Simulation summary

BiLa₄Sb₃ in Pm-3m, cubic (uniaxial [001] strain of -1.5%) was studied in PBE, where its volume equals 35.1 Å³/atom.

Within PBE, w-BN (biaxially strained by -2% in the (10-10) plane) is found to have a lowest optical phonon at the zone centre (negative if imaginary) of 468.5 cm⁻¹.

GaAlP₂ in P-4m2, tetragonal (uniaxial [110] strain of -0.75%) was studied in PBE, where its volume equals 20.8 Å³/atom.

Sr2BiTaO6 in P21/c was studied in r2SCAN, where its formation energy equals -2.67 eV/atom.